formula  symmetry  method  highest polar LO phonon frequency [cm^-1]
CrBa₂N₃  P1̄  r2SCAN  865